{"compound": "triclinic Cd4MgZnS6 (cadmium magnesium zinc sulfide)", "space_group": "No. 1", "method": "r2SCANh", "remark": "doubtful: it includes the strain energy of another functional's geometry", "energy of mixing from Cd2MgS3 and Cd2ZnS3 in the Cc structure [meV/atom]": 1.557}